First-principles data

| compound | space group | case | theory | result |
|---|---|---|---|---|
| Ta₂WPtSi₂Ge₂ | Pm, No. 6 | - | PBE | mean nearest-neighbour (NN) distance of silicon for a coordination number of 6 2.640 Å; mean nearest-neighbour (NN) distance of germanium for a coordination number of 6 2.668 Å |
| tantalum tin selenide (TaSnSe₄) | P2/m, No. 10 | sheet, 3L | r2SCAN | WF 5.39 eV |
| zirconium titanium silicide (ZrTiSi₂) | Pmn2₁, No. 31 | (010) slab, 13.4 Å thick film | r2SCAN+SOC | density of states within about 0.2 eV of the Fermi energy 0.483 states/eV per atom |
| NaLiTaNbS6 | R3 | - | PBE | formation enthalpy -0.93 eV/atom |
| mercury phosphide (HgP₄) | P2₁/c, No. 14 | - | PET-OMAD-S (machine-learned potential) | atomic volume 20.7 Å^3/atom |
| zirconium oxide (ZrO₂) | Ccce, No. 68 | V_Zr× center, 24-atom supercell at +2% (110) epitaxial strain | LDA | net μ_spin per cell 4 μB; maximum site-projected spin moment 0.509 μB |
| magnesium cadmium zinc oxide (MgCd₃Zn₂O₆) | P3m1, No. 156 | - | LAK | calculated widest gap in the density of states around E_F 0.550 eV; calculated HOMO-LUMO energy gap ΔE_HL 0.550 eV |
| InBi intermetallic | P4/nmm, No. 129 | - | PW91 | density of states within about 0.2 eV of the Fermi energy 0.264 states/eV per atom |